r2SCAN+rVV10 run on HfSn2S4 (C2/m) finished: modulus of elasticity in shear = 15 GPa, tensile modulus = 36 GPa
r2SCAN+rVV10 run on Li2Be5P4 (P-42m) finished: modulus of elasticity in shear = 51 GPa, tensile modulus = 125 GPa
DFT-r2SCAN run on RbLiMg5Zn2Te8 (C2) finished: modulus of elasticity in shear = 5 GPa, tensile modulus = 12 GPa
r2SCAN+U run on Ni2VO4F (P21/c) finished: modulus of elasticity in shear = 41 GPa
DFT-r2SCAN run on CsKrF3 (Cmmm) finished: modulus of elasticity in shear = 7 GPa, tensile modulus = 18 GPa
DFT-r2SCAN run on PbSb (P63/mmc) finished: modulus of elasticity in shear = 15 GPa, tensile modulus = 40.6 GPa
DFT-r2SCAN run on Rb6K6WO6 (R-3) finished: modulus of elasticity in shear = 2 GPa, tensile modulus = 6 GPa
DFT-r2SCAN run on Hf24N23 (P31m) finished: modulus of elasticity in shear = 163 GPa, tensile modulus = 406 GPa
r2SCAN+U run on CaAgNiReO6 (P21) finished: modulus of elasticity in shear = 62 GPa, tensile modulus = 164 GPa
r2SCAN+rVV10 run on indium mononitride (F-43m) finished: modulus of elasticity in shear = 54 GPa, tensile modulus = 143 GPa
DFT-r2SCAN run on Al2CO (I-42d) finished: modulus of elasticity in shear = 89 GPa, tensile modulus = 227 GPa
r2SCAN+U run on cupric molybdate (P21/c) finished: modulus of elasticity in shear = 19 GPa, tensile modulus = 45 GPa
DFT-r2SCAN run on Sr7Pb2Be6Ti8O31 (C2) finished: modulus of elasticity in shear = 86 GPa, tensile modulus = 218 GPa
DFT-PBEsol run on YMn2H (C2/m) finished: modulus of elasticity in shear = 45 GPa, tensile modulus = 117 GPa
r2SCAN+rVV10 run on AlSiS (R-3m) finished: modulus of elasticity in shear = 27 GPa, tensile modulus = 66 GPa
DFT-r2SCAN run on Mg8AlO (P-3m1) finished: modulus of elasticity in shear = 31 GPa, tensile modulus = 76 GPa